compound  space group  case  functional  remark  result
initially bare Si(100), with buckled dimers (p(2×2)), after adsorbing 1.7 H per nm²  -  removal of one surface atom as SiH2(g), 1.18 nm² cell  r2SCAN+rVV10  not checked against measurements; an upper bound  lowest-energy removal cost among the sites examined, any ligands taken off the surface 6.50 eV
elementary step cyclo[C(C(CH)(CH₃))CHCHC(CH₃)(O)CHCH]* + O* -> cyclo[C(C(CH)(CH₃))CCHC(CH₃)(O)CHCH]* + OH* on the Ru(101̄1) surface  -  -  r2SCAN+rVV10//rev-vdW-DF2  the same calculation in rev-vdW-DF2 missed its lab check  energy barrier measured from the isolated adsorbed reactants 1.63 eV
dissociative electron ionisation of isolated GaH₃(OH₂) (products: GaH₃, H₂O⁺, 2 e⁻)  -  -  B2GP-PLYP-D3(BJ)//ωB97X-D3(BJ)  not checked against measurements  thermochemical reaction threshold ΔE(0 K) 12.94 eV
monoclinic Hf₀.₅Zr₀.₅O₂ (P21/c) alloyed with Si at 6.25% of the metal sites  -  epitaxially strained to the (111) plane of the polar phase at -2% biaxial strain, in its own lowest-energy orientation, single Hf₁₅Zr₁₅Si₂O₆₄ SQS  PBEsol  not checked against measurements; the monoclinic phase is strongly distorted  energy referenced to the polar Pca21 film -29.2 meV per formula unit
the aqueous cleavage of the Si-O bond of Si(OH)3-OTi(OH)3 (a cluster model of a silicate of Ti) by water  -  3 further explicit waters, in pure water, associative path  PBE0-D3(BJ)/SMD//B3LYP-D4  this method missed its lab check; the change with temperature is unreliable; the metal has fewer neighbors than in many solids, so may react far more easily than its film; the metal may hold too few waters; forms with a further bridge, which can be much lower, were left out  lg(k/s⁻¹) per bond from Eyring theory in pure H2O at 80 °C 0.6; lg(k/s⁻¹) per bond from Eyring theory in pure H2O at 160 °C 1.1
dissociation of adsorbed SiH₂N(CH₃)₂ into adsorbed SiHN(CH₃)₂ and adsorbed H on the Si-terminated (021) surface of C49-TiSi₂ (indexed with a < c < b)  -  -  RPBE//rev-vdW-DF2  not checked against measurements  reaction energy at infinite separation of the adsorbed species -0.53 eV
process HOCl(g) + e⁻ → ClO(g) + H⁺(g) + 2e⁻  -  -  PBE0-D3(BJ)//ωB97X-D3(BJ)  not checked against measurements  thermochemical reaction threshold ΔE(0 K) 17.44 eV
MeSH adsorbed on bare θ-TaN(0001), ending in Ta  -  coverage 1.12 per nm², intact  r2SCAN+rVV10  the surface is metastable, as it has a lower form; at best metastable, as a reacted form is lower in r2SCAN+rVV10  surface deformation energy 0.06 eV; E_def(adsorbate) 0.04 eV; adsorbate-surface interaction energy relative to the deformed fragments -2.42 eV; change in nonlocal dispersion energy on adsorption -0.33 eV; ΔZPE_ads 0.05 eV; maximum adsorbate vibrational wavenumber (harmonic approximation) 3143 1/cm
reaction Ti(N(CH3)2)3(Cp)* → Ti(cyclo[CCHCHCHCH])(N(CH3)2)3* + H* on Si-terminated TiSi(210) (axes b < c < a)  -  -  rev-vdW-DF2  this method missed its lab check; the barrier may be too low, as DFT didn't follow the whole path  barrier height from the adsorbed reactant to the transition state 0.47 eV; Ea,app (from the gas-phase reactant) -0.71 eV
ionizing electron–GeCl₂(NH₃) collision in the gas phase that yields the GeCl₂ cation, a neutral NH₃ fragment and 2 free electrons  -  -  B2GP-PLYP-D3(BJ)//ωB97X-D3(BJ)  not checked against measurements  thermochemical reaction threshold ΔE(0 K) 10.93 eV
a-GaZnO (Ga:Zn = 1:1)  -  Zn atom (bonded to 5 O; 2.65 Å from the defect) at an O vacancy holding one H (charge -1; as H on metal; the missing O was bonded to 1 Ga and 3 Zn; nearest metals Ga at 1.5 Å, Zn at 1.7 Å, Zn at 1.8 Å, Zn at 2.0 Å and Ga at 3.3 Å)  LAK on r2SCAN geometries  such values missed their lab check; a learned potential made the glass; metals trap two of the electrons, and in HSE06 such forms are almost never as stable as charge +1  zinc-67 quadrupolar coupling C_Q 15.2 MHz
molecular O₂ interstitial defect in a-Ga₂O₃  -  at a void-edge site hosting molecular O₂ (S = 1) at q = 0, neither O coordinated to a metal, EF = EC, O₂ gas reference  DD-PBE0  a learned potential made the glass; not checked against measurements, and a related check on crystals missed; without dispersion; one site in one model  energy of formation for charge state 0 0.61 eV; energy of formation for charge state -1 -0.82 eV; energy of formation for charge state -2 -2.32 eV
gaseous LiH⁺  -  doublet, in loosely held pieces, cation of: lithium hydride  ωB97X-D3(BJ)  -  Li–H interatomic distance 2.290 Å
non-polar orthorhombic HfO₂ (space group Pbcn) co-doped with 3.12 cat.% Al and 3.12 cat.% Ta  -  fully relaxed Hf₃₀AlTaO₆₄ supercell, one special quasi-random structure  r2SCAN+rVV10  not checked against measurements  min(apc, bpc, cpc) 4.882 Å; second-longest pseudocubic lattice parameter 5.183 Å; longest pseudocubic lattice parameter 5.694 Å
a-SiO₂ (4.1 OH/nm²)  -  reaction [C5H9O2]* + MoCl5 → Cl* + [C5H9O2]MoCl4 at a full inhibitor layer of pivalic acid (bound by tBuCOOH + OH* → C5H9O2* + H2O; 2.8 per nm²), less one molecule per cell,, in-plane cell area 1.45 nm²  HSE06-D3(BJ)//r2SCAN+rVV10  not checked against measurements; one patch of a glass that a learned potential made; the slab has a lower form  ΔE_rxn (separated reactants → adsorbed products) -0.40 eV; ΔEr for non-interacting reactants going to non-interacting products 0.09 eV
CHNH adsorbed on the Al/Ir-terminated IrAl(110) surface  -  -  RPBE//rev-vdW-DF2  the same calculation in rev-vdW-DF2 missed its lab check  energy of formation from CH₄(g), NH₃(g) and H₂(g) 1.85 eV
zinc-blende GeSi  F-43m  Rh on Ge's site  r²SCAN  -  shortest Rh–Si separation, defect charge +1 2.34 Å; off-center displacement of Rh (charge state +1) 0.07 Å; shortest Rh–Si separation, defect charge 0 2.31 Å; off-center displacement of Rh (charge state 0) 0.10 Å; shortest Rh–Si separation, defect charge -1 2.27 Å; off-center displacement of Rh (charge state -1) 0.27 Å
gas-phase reaction Ta(CF3)Cl4 → Ta(CF3)Cl3 + Cl  -  -  PBE0-D3(BJ)  -  interatomic distance from tantalum to the chlorine atom of the leaving ligand in the reactant 2.285 Å; Σ(Wiberg-Mayer bond orders) to the leaving ligand 1.01; inverse compliance constant of the breaking bond 257 N/m; total Bader charge of the departing ligand in the reactant complex -0.51 e; De (frozen fragment geometries) 444 kJ/mol
ScAl₇N₈  Cm  Ta interstitial (Taᵢ), alloy with an ordered atomic arrangement  DD-RSH-CAM  a lower state may be missing; spin-orbit coupling matters here, and is left out; less sure for a partly filled d or f shell; this method missed its lab check  charge-state transition level (3+/4+) referenced to the VBM 2.32 eV; charge-state transition level (3+/4+) under the CBM 3.70 eV; charge-state transition level (2+/3+) referenced to the VBM 3.32 eV; charge-state transition level (2+/3+) under the CBM 2.69 eV; charge-state transition level (+/2+) referenced to the VBM 4.05 eV; charge-state transition level (+/2+) under the CBM 1.96 eV
pristine surface of amorphous InGaZnO₄  -  surface Zn atom (bonded to 4 O; 1.6 Å below the adsorbate-free surface's top heavy atom) beside intact adsorbed SiH(NMe2)3, adsorption density 0.86 nm⁻²  r2SCAN on r2SCAN+rVV10 geometries  one small patch, and a learned potential made the glass; at best metastable, as a reacted form is lower; a bond of the surface opens  Bader charge on Zn in the ground state 1.32 e; final-state Bader charge of Zn, including the core-hole charge 1.90 e
gaseous InH3(PMe3)  -  name: trihydrido(trimethylphosphine)indium  PBE0-D3(BJ)//ωB97X-D3(BJ)  not checked against measurements; the ion is at best metastable; a dipole-bound anion wouldn't show in this basis  EA_ad (anion is a loosely bound fragment complex) -0.08 eV
initially bare InP(110), after adsorbing 20.4 F per nm²  -  reaction HF(g) → F(surface) + 1/2 H2(g), 1.47 nm² cell  rev-vdW-DF2//r2SCAN+rVV10  r2SCAN+rVV10 missed its lab check on metals; a rebuilt layer, which a real surface needn't reach  mean ΔE_rxn from zero up to this coverage -0.55 eV
oxygen interstitial defect in amorphous In-Ga-Zn oxide of metal composition In:Ga:Zn = 1:3:2  -  at a site where it rests at charge 0 as a peroxide ion, with O bonded to Zn at 1.98 Å, Zn at 2.07 Å, and O bonded to Ga at 1.85 Å, Ga at 2.13 Å  r²SCAN  a learned potential made the glass; not checked against measurements, and a related check on crystals missed; a single hole may be bound too weakly; one site in one model; includes a lasting rearrangement of the glass  charge-state transition level (-/0) under the CBM 1.04 eV; charge-state transition level (2-/-) under the CBM 0.90 eV; charge-state transition level (-/0) referenced to the VBM 0.73 eV; charge-state transition level (2-/-) referenced to the VBM 0.88 eV
perovskite SrTiO₃ with 2 Ga substituting for Ti and 1 O vacancy per 8 formula units  -  lowest arrangement found, stress-free, space group Pmm2, pseudocubic axes a ≤ b ≤ c  LDA  not checked against measurements  cell length a 3.834 Å; lattice constant b 3.853 Å; c 3.854 Å; unit-cell volume per formula unit (V/Z) 56.95 Å³; average bond angle at anions shared by neighboring octahedra 170.6 deg